{"compound": "amorphous InGaZnO4 with 6.9 OH per nm²", "system": "reaction O-GaEt2* + H2O → O-GaEt(OH)* + C2H6 (co-reactant's ligand exchange; following O-H* + GaEt3 → O-GaEt2* + C2H6; the grafted Ga is bonded to two O of the surface), 1.16 nm² cell", "method": "RPBE//r²SCAN+rVV10", "remark": "r2SCAN+rVV10 missed its lab check on barriers; a lower path may exist; one patch of a glass that a learned potential made; other bonds change too", "barrier height referenced to the adsorbed state [eV]": 1.17}
{"compound": "β-Si₃N₄(0001) surface with 6.0 NH₂ and 6.0 NH groups per nm²", "system": "etch step (*N)2(*NH)Si(NH2) + FNO(g) → (*N)2(*NH)SiF + NH2(NO)(g) (FNO replacing NH2), 1.50 nm² surface cell", "method": "HSE06-D3(BJ)//r²SCAN+rVV10 with a ωB97M-V cluster correction", "remark": "r2SCAN+rVV10 missed its lab check on barriers; a lower path may exist", "E(TS) − E(adsorbed state) [eV]": 0.62, "ETS relative to the separated reactants [eV]": 0.51, "transition-state energy relative to the adsorbed products [eV]": 2.61}
{"compound": "α-cristobalite SiO₂(101) slab with 4.9 Si-H terminations per nm² of surface", "system": "reaction Si-H* + MoCl5 → Si-Cl* + MoHCl4, 1.63 nm² supercell", "method": "HSE06-D3(BJ)//r²SCAN+rVV10", "remark": "r2SCAN+rVV10 missed its lab check on barriers", "surface reaction barrier starting from the adsorbed state [eV]": 0.77, "apparent activation energy relative to the separated reactants [eV]": 0.13}
{"compound": "bare W(110)", "system": "etch step HF(g) → F (on 1 W) + H (on 2 W) (HF breaking its H-F bond), 1.13 nm² cell", "method": "rev-vdW-DF2//r²SCAN+rVV10", "remark": "not checked against measurements", "E(TS) − E(adsorbed state) [eV]": 0.08, "ETS relative to the separated reactants [eV]": -0.22, "barrier height for the reverse reaction [eV]": 1.59}
{"compound": "AlN (10-10) surface, NH₂:Al = 1:1 and H:N = 1:1 in the top layer, NH₂ on Al and H on N", "system": "reaction N-H* + ZrCp(NMe2)3 → N-Zr(C5H5)(NMe2)2* + HNMe2 (first ligand exchange), 0.93 nm² surface cell", "method": "r²SCAN+rVV10", "remark": "this method missed its lab check on barriers", "barrier height referenced to the adsorbed state [eV]": 0.93, "TS energy vs. separated reactants [eV]": -0.01, "energy barrier of the reverse surface reaction, from adsorbed products [eV]": 0.22}
{"compound": "amorphous sp²-bonded BN", "system": "reaction B-N + NH3 → B-NH2 + H-N of one molecule with one B-N bond, at one 1.51 Å bond picked for a low transition state and for a low product, with the attacked B bonded to 3 N, and the leaving N to 3 B at angles of 105° and 135° to the bond", "method": "r²SCAN on r²SCAN+rVV10 geometries", "remark": "barely checked against measurements; the glass is a bond-switching model; probably about 0.2 eV too low, to judge by coupled cluster on molecules; the highest of 2 saddles; the molecule is no longer intact at the start", "activation barrier ΔE‡ referenced to the molecule's most stable precursor state at the bond [eV]": 0.62}
{"compound": "amorphous Al₂O₃ surface bearing 7.2 OH groups per nm²", "system": "reaction O-[C4H12NSi]* + Hf(NMe2)4 → O-Hf(NMe2)3* + [C4H12NSi]NMe2 (Hf(NMe2)4 = tetrakis(dimethylamido)hafnium) at a full inhibitor layer of bis(dimethylamino)dimethylsilane (bound by SiMe2(NMe2)2 + H* → SiC4H12N* + C2H7N; 1.8 per nm²), less one molecule per cell,, 1.11 nm² supercell", "method": "HSE06-D3(BJ)//r²SCAN+rVV10", "remark": "not checked against measurements; crowded by its periodic images; from a constrained structure, not a true saddle; one patch of a glass that a learned potential made; the slab has a lower form", "surface reaction barrier starting from the adsorbed state [eV]": 1.76}
{"compound": "pristine wurtzite ZnO(10-10)", "system": "ligand transfer O* + Hacac → O-H* + acac*, which hands acac to a top Zn atom (originally bonded to 3 O), 1.34 nm² surface cell", "method": "r²SCAN+rVV10", "remark": "not checked against measurements; no saddle was found; the barrier from the intact adsorbed state is unknown", "activation energy from the initial state [eV]": 0.00}
{"compound": "amorphous MoO₃, OH coverage 4.1 nm⁻² (native MoOx model)", "system": "reaction O-H* + MoCl5 → O-MoCl4* + HCl (with that O pulled off the surface), 1.46 nm² supercell", "method": "rev-vdW-DF2//r²SCAN+rVV10", "remark": "r2SCAN+rVV10 missed its lab check on barriers; from a constrained structure, not a true saddle; one patch of a glass that a learned potential made", "surface reaction barrier starting from the adsorbed state [eV]": 0.79, "apparent activation energy relative to the separated reactants [eV]": -0.22}
{"compound": "clean Ge(001)-2x1 with its in-plane lattice constant changed by +1.5%", "system": "reaction SiH2Cl2(g) → SiHCl2* + H* (dissociative adsorption) at the two atoms of one dimer (bare Ge and bare Ge), 2.64 nm² surface cell", "method": "rev-vdW-DF2//r²SCAN+rVV10", "remark": "r2SCAN+rVV10 missed its lab check on barriers", "barrier height referenced to the adsorbed state [eV]": 0.51, "TS energy vs. separated reactants [eV]": 0.17, "reverse activation barrier Ea(rev) [eV]": 1.49, "max(Ej − Ei) over all states i and later states j of the reaction path [eV]": 0.51}
{"compound": "(110) surface of niobium carrying 0.8 F per nm² on the terrace", "system": "etch step *NbOF + *F → NbOF2(g) (the Nb is an adatom, and takes F from the terrace), 1.23 nm² surface cell", "method": "r²SCAN+rVV10", "remark": "not checked against measurements; a higher saddle may lie on the way", "reaction barrier [eV]": 0.67, "transition-state energy relative to the adsorbed products [eV]": 0.09}
{"compound": "chlorine-covered silicon (110) surface", "system": "reaction P(SiH3)3(g) + Cl* → P(SiH3)2* + SiH3Cl(g) (exchange with a surface group; the two bonds swap partners) at a surface Si atom, 1.25 nm² surface cell", "method": "rev-vdW-DF2//r²SCAN+rVV10", "remark": "not checked against measurements; includes the strain of a crowded layer; the saddle may be that of another motion", "barrier height referenced to the adsorbed state [eV]": 3.25, "TS energy vs. separated reactants [eV]": 2.85, "energy barrier of the reverse surface reaction, from adsorbed products [eV]": 2.64, "overall energy barrier including desorption (largest rise from any state to a later one) [eV]": 3.25}
{"compound": "otherwise clean Si(001)-2×1 with one C atom in the nearest top site of the same kind that isn't bonded to the site", "system": "reaction SiH2Cl* → SiH2* + Cl* (decomposition of an adsorbed fragment; the group's Cl moves to a surface Si atom that is three or more bonds from its site, and its Si atom bonds to a surface Si atom that is two bonds from its site) at the two atoms of one dimer (Si-SiH2Cl and Si-Cl), 2.36 nm² surface cell", "method": "HSE06-D3(BJ)//r²SCAN+rVV10", "remark": "r2SCAN+rVV10 missed its lab check on barriers; a state with two lone dangling bonds may have a lower, spin-polarized form", "energy barrier [eV]": 0.60, "reverse activation barrier Ea(rev) [eV]": 1.13}
{"compound": "hydroxylated β-Ga₂O₃(010) with a terminal-OH coverage of 5.8 per nm² and a bridging-OH coverage of 5.8 per nm²", "system": "reaction O-H* + O-GaMe2* → (O)2GaMe* + CH4 (later ligand exchange; following O-H* + GaMe3 → O-GaMe2* + CH4; the grafted Ga is bonded to one O and one OH of the surface), 1.37 nm² surface cell", "method": "RPBE//r²SCAN+rVV10", "remark": "r2SCAN+rVV10 missed its lab check on barriers", "energy barrier [eV]": 0.66, "energy barrier of the reverse surface reaction, from adsorbed products [eV]": 1.52}
{"compound": "clean ruthenium (0001) surface", "system": "reaction Ru(EtCp)(NC4H4) → Ru(EtCp)* + NC4H4* (Ru(EtCp)(NC4H4) = (ethylcyclopentadienyl)(pyrrolyl)ruthenium), 1.01 nm² supercell", "method": "optB88-vdW//r²SCAN+rVV10", "remark": "r2SCAN+rVV10 missed its lab check on barriers; a higher saddle may lie on the way; crowded by its periodic images; the adsorbed molecule has a nearly broken bond", "surface reaction barrier starting from the adsorbed state [eV]": 0.73}
{"compound": "H/Si(001)-(2×1) surface", "system": "reaction SiH3CH3(g) + H* → SiH2CH3* + H2(g) (exchange with a surface group; the two bonds swap partners) at a surface Ge atom next to Ge, 2.36 nm² supercell", "method": "rev-vdW-DF2//r²SCAN+rVV10", "remark": "not checked against measurements", "E_act (adsorbed reactants → TS) [eV]": 1.81, "energy of the transition state with respect to the infinitely separated reactants [eV]": 1.55, "reverse energy barrier from the product state before desorption [eV]": 1.98, "overall energy barrier including desorption (largest rise from any state to a subsequent one) [eV]": 1.81}
{"compound": "bare amorphous HfO2", "system": "ligand transfer O* + Hacnac → O-H* + acnac* (acnac = 4-iminopent-2-en-2-olate), which hands acnac to a top Hf atom (originally bonded to 5 O), 1.19 nm² cell", "method": "RPBE//r²SCAN+rVV10", "remark": "not checked against measurements; one patch of a glass that a learned potential made", "E(TS) − E(adsorbed state) [eV]": 0.18, "ETS relative to the separated reactants [eV]": -0.71, "barrier height for the reverse reaction [eV]": 0.04}
{"compound": "amorphous SiBCN (hydrogen content 8 at.%, cell composition Si₂₈B₂₄N₅₄C₈H₁₀)", "system": "reaction B-N + H2O → B-OH + H-N of one molecule with one B-N bond, reaction at the bond whose TS lies lowest of those examined", "method": "r²SCAN on r²SCAN+rVV10 geometries", "remark": "barely checked against measurements; the glass is a bond-switching model; this glass's gap and easiest reactions may be those of defects; probably about 0.2 eV too low, to judge by coupled cluster on molecules; the attacked bond doesn't fully break; includes the molecule's move from another atom, where it may react more easily", "activation barrier ΔE‡ referenced to the molecule's most stable precursor state at the bond [eV]": 0.81}
{"compound": "unpassivated TiN(100) surface", "system": "etch step *NH + HCl(g) → Cl (on 1 Ti) + *NH-H (HCl splitting its H-Cl bond; once the site has reacted with 1 HCl), 1.16 nm² surface cell", "method": "r²SCAN+rVV10", "remark": "not checked against measurements; a barrierless path may exist", "E(TS) − E(adsorbed state) [eV]": 0.50, "ETS relative to the separated reactants [eV]": -0.13, "barrier height for the reverse reaction [eV]": 0.43}
{"compound": "Cu₂O(100) slab with 5.6 bridge-bonded OH per nm² (native Cu oxide model)", "system": "reaction HfCp(NMe2)3 → Hf(C5H5)(NMe2)2* + NMe2* (with further changes of bonds; HfCp(NMe2)3 = (cyclopentadienyl)tris(dimethylamido)hafnium), 1.43 nm² supercell", "method": "HSE06-D3(BJ)//r²SCAN+rVV10", "remark": "r2SCAN+rVV10 missed its lab check on barriers; a lower path may exist", "surface reaction barrier starting from the adsorbed state [eV]": 0.76, "apparent activation energy relative to the separated reactants [eV]": -0.58}
{"compound": "amorphous TiO₂ surface bearing 4.1 OH groups per nm²", "system": "reaction C2H5O* + H2 → EtOH + H* at a full inhibitor layer of ethanol (bound by EtOH + OH* → C2H5O* + H2O; 4.1 per nm²), 1.46 nm² supercell", "method": "optB88-vdW//r²SCAN+rVV10", "remark": "r2SCAN+rVV10 missed its lab check on layers' densities and losses; one patch of a glass that a learned potential made", "surface reaction barrier starting from the adsorbed state [eV]": 1.48, "apparent activation energy relative to the separated reactants [eV]": 1.38, "adsorbed-product state energy with respect to the isolated reactants [eV]": 1.18, "ΔE_rxn (separated reactants → separated products) [eV]": 1.69, "desorption energy of the gaseous by-product [eV]": 0.51}
{"compound": "otherwise pristine Si(001)-2×1 surface except for one Sn atom located just underneath the site", "system": "reaction Cl* + H* → HCl(g) (recombinative desorption) at the two atoms of one dimer (Si-Cl and Si-H), 2.36 nm² surface cell", "method": "RPBE//r²SCAN+rVV10", "remark": "r2SCAN+rVV10 missed its lab check on barriers; the saddle may be that of another motion", "energy barrier [eV]": 2.32, "energy barrier of the reverse surface reaction, from adsorbed products [eV]": 0.00, "overall energy barrier including desorption (largest rise from any state to a later one) [eV]": 2.32}
{"compound": "a-WO₃ with 4.1 OH/nm² (W native oxide model)", "system": "reaction O-H* + HfCp2Cl2 → O-Hf(C5H5)2Cl* + HCl (HfCp2Cl2 = dichlorobis(cyclopentadienyl)hafnium), 1.46 nm² supercell", "method": "r²SCAN+rVV10", "remark": "this method missed its lab check on barriers; a lower path may exist; a structure isn't fully relaxed; one patch of a glass that a learned potential made", "surface reaction barrier starting from the adsorbed state [eV]": 0.65, "apparent activation energy relative to the separated reactants [eV]": -0.36}
{"compound": "clean copper (111) surface", "system": "reaction HfCp(OMe)3 → Hf(C5H5)(OMe)2* + OMe* (HfCp(OMe)3 = (cyclopentadienyl)trimethoxohafnium), 0.88 nm² supercell", "method": "r²SCAN+rVV10", "remark": "this method missed its lab check on barriers; crowded by its periodic images", "surface reaction barrier starting from the adsorbed state [eV]": 0.59, "apparent activation energy relative to the separated reactants [eV]": -0.75}